Simulation summary

Hf2GeN (P63/mmc, #194) / OFR2 / electronic density of states near the Fermi level (within about 0.2 eV): 0.352 states/eV per atom
Sc3IrO6 (R-3, #148), neutral Sc monovacancy, 40-atom cell, from the pure elements / DFT-PBEsol (remark: doubtful: two programs disagree under PBEsol) / formation energy: 8.19 eV
Pb2CdSnS4 (Pmm2, #25) / DFT-PBEsol / theoretical occupied-unoccupied gap: 0.000 eV
SrLa2Cu6 (P6/mmm, #191) / PET-OMAD-S (machine-learned potential) (remark: doubtful: it relaxed to a cell whose proportions differ from the given one's by over 8%) / bulk modulus: 60 GPa
ordered Sn0.5Ge0.5Se (P21/c, #14), neutral Ge-on-Se antisite (next to 2 Ge and 1 Sn), 32-atom cell, from the pure elements / rVV10 / formation energy: 2.11 eV
MgHg2SSe2 (Cmc21, #36), (010)-oriented surface, 10.9 Å film / DFT-HSE06 / surface energy γ: 0.26 J/m²
Fr2Zn2Te3 (C2/m, #12), (010)-oriented surface, 8.9 Å film / mBEEF (remark: doubtful: the cells may differ in a second way, such as a distortion that only some of them made, so their differences needn't come from the stated change) / EA: 2.54 eV
Pb5S2I6 (C2/m, #12), two-dimensional crystal, 3 layers / vdW-DF3-opt2 / EA: 4.23 eV